{"formula": "Ru(0001) (clean surface)", "case": "reaction Hf(OtBu)4 → C16H35HfO4* + H* (by C-H scission; Hf(OtBu)4 = tetrakis(tert-butoxo)hafnium) at a full inhibitor layer of 3-hexyne (bound by hexyne → C6H9* + ½ H2; 3.2 per nm²), less one molecule per cell,, 1.57 nm² cell", "xc": "r2SCAN+rVV10", "r‡(C–H) for the reacting atoms [Å]": 1.61, "r‡(H–Ru) for the reacting atoms [Å]": 1.75, "r‡(C–Ru) for the reacting atoms [Å]": 2.30}